LDA run on Y3AgGa12 (P4/mmm) finished: D(E) averaged from about 0.4 eV below to about 0.4 eV above EF = 0.343 states/eV per atom
HSE06 run on InAu4Sr2Si3 (P-4m2, tetragonal) finished: D(E) averaged from about 0.4 eV below to about 0.4 eV above EF = 0.316 states/eV per atom
PBEsol run on Al7Cu (Fm-3m, cubic) (remark: doubtful: the k-mesh, or the interpolation on it, may be too coarse) finished: D(E) averaged from about 0.4 eV below to about 0.4 eV above EF = 0.351 states/eV per atom
r²SCAN+D3(BJ)-ATM+SOC run on Mo2W3Ta2 (C2/m, monoclinic), neutral V_W (8-fold site), 28-site supercell finished: D(E) averaged from about 0.4 eV below to about 0.4 eV above EF = 0.580 states/eV per atom
r²SCAN+rVV10 run on Sr4SbTe3 (Pm-3m), Sn substituting for Sb, 1 in 4 finished: D(E) averaged from about 0.4 eV below to about 0.4 eV above EF = 0.485 states/eV per atom
GAM run on AuPd4W (Pmmm, orthorhombic), Ni_Pd (next to 4 Au, 7 Pd and 1 W), 1 in every 24 substituted finished: D(E) averaged from about 0.4 eV below to about 0.4 eV above EF = 0.613 states/eV per atom
HSE06+D3(BJ) run on 2H-niobium diselenide (P63/mmc, hexagonal), Bi_Se, 1 in every 36 substituted (remark: doubtful: the cells may differ in a second way, such as a distortion that only some of them made, so their differences needn't come from the stated change) finished: D(E) averaged from about 0.4 eV below to about 0.4 eV above EF = 0.448 states/eV per atom
r2SCAN run on Hf3Zr2N5 (I4/mmm) finished: D(E) averaged from about 0.4 eV below to about 0.4 eV above EF = 0.316 states/eV per atom
r2SCAN run on Heusler-type trimanganese silicide, neutral V_Si, 32-site supercell (remark: doubtful) finished: D(E) averaged from about 0.4 eV below to about 0.4 eV above EF = 0.779 states/eV per atom
r²SCAN+SOC run on V2LaSi2C (P4/mmm, tetragonal) finished: D(E) averaged from about 0.4 eV below to about 0.4 eV above EF = 0.611 states/eV per atom
r²SCAN+D3(BJ)-ATM run on Sn4TaS7Se3 (P3m1, trigonal), neutral V_Se (site 2 of 3), 45-site supercell finished: D(E) averaged from about 0.4 eV below to about 0.4 eV above EF = 0.178 states/eV per atom
HSE06 run on Cu2NiCo5 (Pmm2, orthorhombic), Mn_Co (next to 8 Co and 4 Cu), 1 in every 20 substituted finished: D(E) averaged from about 0.4 eV below to about 0.4 eV above EF = 0.281 states/eV per atom, spin polarization near the Fermi level = -20.25 %, total magnetization of the cell = 42.99 μB, highest spin magnetic moment among all atomic sites = 3.736 μB
PBEsol run on Ca3Pd8Au (Cm), neutral Ca vacancy (next to 3 Au, 1 Ca and 12 Pd), 36-atom cell finished: D(E) averaged from about 0.4 eV below to about 0.4 eV above EF = 0.577 states/eV per atom
r2SCAN run on LaYIrZn (F-43m), Gd substituting for La, 1 in 8 finished: D(E) averaged from about 0.4 eV below to about 0.4 eV above EF = 0.535 states/eV per atom, spin polarization near the Fermi level = -0.29 %, total magnetization of the cell = 7.207 μB, highest spin magnetic moment among all atomic sites = 7.132 μB
r²SCAN+rVV10 run on Cr2Ti (Fd-3m, cubic), Si_Ti, 1 in every 8 substituted finished: D(E) averaged from about 0.4 eV below to about 0.4 eV above EF = 0.613 states/eV per atom
r²SCAN+SOC run on Pt2BaAs2 (I4/mmm, tetragonal) finished: D(E) averaged from about 0.4 eV below to about 0.4 eV above EF = 0.426 states/eV per atom
HSE03 run on La6As2P3S (C2/m, monoclinic) finished: D(E) averaged from about 0.4 eV below to about 0.4 eV above EF = 0.193 states/eV per atom
HSE06 run on Ga2Zn2Pt2Mg (R-3m, rhombohedral), neutral Mg_Ga, 28-site supercell finished: D(E) averaged from about 0.4 eV below to about 0.4 eV above EF = 0.220 states/eV per atom
PBEsol run on SnLa6P2Se3 (P-1, triclinic), neutral Se_i, 36-site supercell (remark: doubtful: this method may have relaxed the cell to another structure than the given one) finished: D(E) averaged from about 0.4 eV below to about 0.4 eV above EF = 0.415 states/eV per atom
r2SCAN run on Ga2Pd3Hf (P-3m1, trigonal) finished: D(E) averaged from about 0.4 eV below to about 0.4 eV above EF = 0.424 states/eV per atom
r²SCAN+rVV10 run on Ti3VFe4 (P4/mmm), Mo substituting for Fe (8-fold site), 1 in 16 (remark: doubtful) finished: D(E) averaged from about 0.4 eV below to about 0.4 eV above EF = 0.665 states/eV per atom, spin polarization near the Fermi level = -10.28 %, total magnetization of the cell = 8.923 μB, highest spin magnetic moment among all atomic sites = 2.312 μB
r²SCAN+D3(BJ) run on AlTi8S9 (R3m, rhombohedral), far configuration finished: D(E) averaged from about 0.4 eV below to about 0.4 eV above EF = 0.329 states/eV per atom
rMS-RPBEl run on Ni8ZrLaB2 (P6/mmm, hexagonal), neutral Zr_Ni (6-fold site), 36-site supercell finished: D(E) averaged from about 0.4 eV below to about 0.4 eV above EF = 0.560 states/eV per atom
SOGGA run on B11 TiAu (P4/nmm), Ca substituting for Ti, 1 in 16 finished: D(E) averaged from about 0.4 eV below to about 0.4 eV above EF = 0.687 states/eV per atom